DFT results

ωB97X-D3(BJ) predicts that gaseous SiF4(NMe3) (name: tetrafluoro(trimethylamine)silicon) has a largest F-Si-N angle of 180 degrees.
ωB97X-D3(BJ) gives gaseous SiF4(py)⁻ (doublet, anion of: tetrafluoro(pyridine)silicon) a largest F-Si-N angle of 120 degrees.